Simulation summary

wurtzite AlN [P63mc], +4.5% shear strain between [1-100] and [11-20] by MS2 (remark: doubtful: the result may have an error that comes from the set-up or the analysis) → reciprocal of the direction-averaged inverse hole effective mass 0.713 mₑ
rhombohedral CdMgSeTe [R3m, No. 160] by DFT-r2SCAN → reciprocal of the direction-averaged inverse hole effective mass 0.314 mₑ
C4H8N10O8 [P-1], +1.6% biaxial strain in the (010) plane by r2SCAN+D3(BJ) (remark: doubtful) → reciprocal of the direction-averaged inverse hole effective mass 8.879 mₑ
rhombohedral NiPbC₂O₆ [R3̄m, No. 166], at 2.5 GPa by DFT-HSE06 → reciprocal of the direction-averaged inverse hole effective mass 1.595 mₑ, maximum local spin moment 1.772 μB